Calculated properties

A C atom (bonded to H, N and C) of intact adsorbed pyrrole on dried amorphous SiO2, with strained, exposed Si and 1.4 free OH per nm² (coverage 0.69 per nm²) was studied in HSE06 ΔSCF on r²SCAN+rVV10 geometries (remark: its lab check passed, but had no case like this; one small patch, and a learned potential made the glass; the surface is metastable, as it has a lower form; less sure, as electrons probably drifted into a level that the hole pulls down), where its C 1s binding energy (referenced to the vacuum level of the adsorbate-free surface, calibrated to one measured line) equals 292.87 eV.